HSE06 run on Ag1 Ba2 P1 in R-3m finished: theoretical energy gap = 1.2 eV
r2SCAN run on Al1 Cs2 F6 Rb1 in R-3, on the lattice of Cs2RbRhF6 finished: static εr = 9
optB88-vdW run on Cu1 Pd1 Ti1 Y1 in F-43m finished: average DOS within approximately ±0.2 eV of the Fermi level = 1.317 states/eV per atom, avg. Fermi velocity vF = 2.497 10⁵ m/s, spin polarization near EF = 36.34 %, maximum local spin moment = 0.696 Bohr magnetons
PBEsol run on Cd1 Ge1 Na2 S2 Se2 in C2 finished: bulk modulus B0 = 29 GPa
HSE06+D3 run on H4 Se3 Te1 Tl4 in P1 finished: density = 6.043 g/cm³, average nearest-neighbor distance ⟨dNN⟩ = 2.072 Å, lattice parameter a = 4.230 Å, unit-cell parameter b = 7.286 Å, length of lattice vector c = 11.28 Å, Se–neighbour distance averaged over the 9 closest atoms = 3.281 Å
r2SCAN run on Cd1 Ga1 In1 Se2 Te2 in C2, +2.4% uniaxial strain along [001] (remark: without LO-TO splitting) finished: highest phonon wavenumber at q = 0 (without LO–TO splitting) = 237 cm⁻¹
r2SCAN run on Al6 As1 P5 in P-4m2, +1.6% uniaxial strain along [001] finished: V/N = 21 Å³ per atom
MS-PBEl run on TaNb3Au2 in Amm2 finished: E_form = -0.2 eV per atom